Within PBEsol on r2SCAN geometries, Ir substituted at the Zr position in non-crystalline Zr41Si11N48 (mean over sites) (remark: not checked against measurements; a learned potential made the glass; some hops don't start from their lowest state; other atoms move most in some hops; sites were chosen for an easy hop of the host's atom) is found to have a barrier to hop into a neighbouring Zr vacancy of 1.66 eV.